First-principles data

Within PBEsol ΔSCF on r2SCAN+rVV10 geometries, a surface Ti atom (bonded to 5 N, and to O of the adsorbate; 0.1 Å above the adsorbate-free surface's top heavy atom; one of 2 alike) beside the adsorbed product of the step MoO2Cl* → MoO2* + Cl* (earlier: MoO2Cl2 dissociates at its bond to Cl) on clean TiN(100) slab (surface coverage 0.86 nm⁻²) (remark: its lab check passed, but had no case like this; the product may have lower forms) is found to have a Ti 2p3/2 relative binding energy (substrate line set to zero) of 0.38 eV.
A surface Ti atom (bonded to 6 Si, and to O of the adsorbate; 0.2 Å below the adsorbate-free surface's top heavy atom) beside reacted O2 (split into 2 × O (on Si and Ti)) on bare, unpassivated (001) surface of the C54 polymorph of TiSi2 (surface coverage 0.64 nm⁻²) was studied in PBEsol ΔSCF on r2SCAN+rVV10 geometries (remark: its lab check passed, but had no case like this; the thin slab distorts; the surface is metastable, as it has a lower form; other products may be lower), where its Ti 2p3/2 relative binding energy (substrate line set to zero) equals 0.21 eV.